Calculated properties

Compound, Space group, Method, Volume [Å³/atom]
Zn8Mn, No. 12, DFT-r2SCAN, 15.4